First-principles data

1. Sm₂Cu(SO₄)₂(TeO₃)₂ (P1̄): r2SCAN shifted to the HSE06 gap (remark: 4f levels left out) threshold energy for direct absorption of 1 per micrometer 4.65 eV, calculated absorption onset energy minus bandgap 0.29 eV, threshold energy for direct absorption of 10 per micrometer 4.70 eV, absorption coefficient at 589 nm from direct transitions 0.00 per μm, ideal PCE at 0.5 μm absorber thickness (direct transitions only) 0.0 %
2. Sr₄CaO₅ (I4/m): r2SCAN shifted to the HSE06 gap threshold energy for direct absorption of 1 per micrometer 5.00 eV, calculated absorption onset energy minus bandgap 0.11 eV, threshold energy for direct absorption of 10 per micrometer 5.33 eV, absorption coefficient at 589 nm from direct transitions 0.00 per μm, ideal PCE at 0.5 μm absorber thickness (direct transitions only) 0.0 %
3. YbCrTeO₆ (P3̄1c): r2SCAN+U shifted to the HSE06 gap threshold energy for direct absorption of 1 per micrometer 3.61 eV, calculated absorption onset energy minus bandgap 0.02 eV, threshold energy for direct absorption of 10 per micrometer 3.63 eV, absorption coefficient at 589 nm from direct transitions 0.00 per μm, ideal PCE at 0.5 μm absorber thickness (direct transitions only) 0.8 %
4. BiSnF₅ (Cm): r2SCAN shifted to the HSE06 gap threshold energy for direct absorption of 1 per micrometer 4.55 eV, calculated absorption onset energy minus bandgap 0.15 eV, threshold energy for direct absorption of 10 per micrometer 5.22 eV, absorption coefficient at 589 nm from direct transitions 0.00 per μm, ideal PCE at 0.5 μm absorber thickness (direct transitions only) 0.0 %
5. BaPbGeO₄ (P2₁2₁2₁): r2SCAN shifted to the HSE06 gap + SOC threshold energy for direct absorption of 1 per micrometer 4.44 eV, calculated absorption onset energy minus bandgap 0.03 eV, threshold energy for direct absorption of 10 per micrometer 4.57 eV, absorption coefficient at 589 nm from direct transitions 0.00 per μm, ideal PCE at 0.5 μm absorber thickness (direct transitions only) 0.0 %
6. K₇PbBi₂B₁₅O₃₀ (R32): r2SCAN shifted to the HSE06 gap threshold energy for direct absorption of 1 per micrometer 5.37 eV, calculated absorption onset energy minus bandgap 0.84 eV, threshold energy for direct absorption of 10 per micrometer 5.77 eV, absorption coefficient at 589 nm from direct transitions 0.00 per μm, ideal PCE at 0.5 μm absorber thickness (direct transitions only) 0.0 %
7. BaPoTeO₆ (P312): r2SCAN shifted to the HSE06 gap threshold energy for direct absorption of 1 per micrometer 4.42 eV, calculated absorption onset energy minus bandgap 0.41 eV, threshold energy for direct absorption of 10 per micrometer 4.52 eV, absorption coefficient at 589 nm from direct transitions 0.00 per μm, ideal PCE at 0.5 μm absorber thickness (direct transitions only) 0.0 %
8. double perovskite Sr₂CaUO₆: r2SCAN shifted to the HSE06 gap + SOC threshold energy for direct absorption of 1 per micrometer 4.01 eV, calculated absorption onset energy minus bandgap 0.17 eV, threshold energy for direct absorption of 10 per micrometer 5.52 eV, absorption coefficient at 589 nm from direct transitions 0.00 per μm, ideal PCE at 0.5 μm absorber thickness (direct transitions only) 0.0 %
9. Li₂MgCrF₆ (P1): r2SCAN+U shifted to the HSE06 gap threshold energy for direct absorption of 1 per micrometer 4.49 eV, calculated absorption onset energy minus bandgap 0.07 eV, threshold energy for direct absorption of 10 per micrometer 9.53 eV, absorption coefficient at 589 nm from direct transitions 0.00 per μm, ideal PCE at 0.5 μm absorber thickness (direct transitions only) 0.0 %
10. KPF₆ (R3̄): r2SCAN shifted to the HSE06 gap threshold energy for direct absorption of 1 per micrometer 10.87 eV, calculated absorption onset energy minus bandgap 0.80 eV, threshold energy for direct absorption of 10 per micrometer 11.43 eV, absorption coefficient at 589 nm from direct transitions 0.00 per μm, ideal PCE at 0.5 μm absorber thickness (direct transitions only) 0.0 %
11. ZnRu(NH₃)₄(NO)(OH)Cl₄ (Cmc2₁): r2SCAN+rVV10 shifted to the HSE06 gap threshold energy for direct absorption of 1 per micrometer 4.37 eV, calculated absorption onset energy minus bandgap 0.01 eV, threshold energy for direct absorption of 10 per micrometer 4.78 eV, absorption coefficient at 589 nm from direct transitions 0.00 per μm, ideal PCE at 0.5 μm absorber thickness (direct transitions only) 0.0 %
12. Ca₄H₅Si₃B₅O₂₀ (P1): r2SCAN shifted to the HSE06 gap threshold energy for direct absorption of 1 per micrometer 8.05 eV, calculated absorption onset energy minus bandgap 0.60 eV, threshold energy for direct absorption of 10 per micrometer 8.97 eV, absorption coefficient at 589 nm from direct transitions 0.00 per μm, ideal PCE at 0.5 μm absorber thickness (direct transitions only) 0.0 %
13. Pb₂MnAlO₂(BO₃)₂ (P2₁/c): r2SCAN+U shifted to the HSE06 gap threshold energy for direct absorption of 1 per micrometer 3.25 eV, calculated absorption onset energy minus bandgap 0.23 eV, threshold energy for direct absorption of 10 per micrometer 3.86 eV, absorption coefficient at 589 nm from direct transitions 0.00 per μm, ideal PCE at 0.5 μm absorber thickness (direct transitions only) 2.4 %
14. ZnSnF₄ (P1̄): r2SCAN shifted to the HSE06 gap threshold energy for direct absorption of 1 per micrometer 4.79 eV, calculated absorption onset energy minus bandgap 0.52 eV, threshold energy for direct absorption of 10 per micrometer 5.03 eV, absorption coefficient at 589 nm from direct transitions 0.00 per μm, ideal PCE at 0.5 μm absorber thickness (direct transitions only) 0.0 %
15. C₆H₉N₅O₄ (P1̄): r2SCAN+rVV10 shifted to the HSE06 gap threshold energy for direct absorption of 1 per micrometer 5.37 eV, calculated absorption onset energy minus bandgap 0.47 eV, threshold energy for direct absorption of 10 per micrometer 5.86 eV, absorption coefficient at 589 nm from direct transitions 0.00 per μm, ideal PCE at 0.5 μm absorber thickness (direct transitions only) 0.0 %
16. KLiBr₂ (Cmcm): r2SCAN+rVV10 shifted to the HSE06 gap threshold energy for direct absorption of 1 per micrometer 5.74 eV, calculated absorption onset energy minus bandgap 0.10 eV, threshold energy for direct absorption of 10 per micrometer 6.65 eV, absorption coefficient at 589 nm from direct transitions 0.00 per μm, ideal PCE at 0.5 μm absorber thickness (direct transitions only) 0.0 %